4H-silicon carbide, vanadium substitutional on carbon, 4H phase, k site of the C sublattice, net charge +3, off-center relaxation of V to a vacancy–interstitial-type geometry, N_def = 1 x 10^20 cm^-3, no phonon scattering by free electrons or holes by PBEsol (partly with r2SCAN force constants) + T-matrix and Boltzmann transport (remark: the same calculation in r2SCAN missed its lab check on dopants that give free carriers; the defect's scattering is probably a little low; from a small supercell, whose images affect the defect strongly) -> κ_lat perpendicular to c at room temperature 132 W/m-K, lattice contribution to the thermal conductivity in the c direction at room temperature 127 W/m-K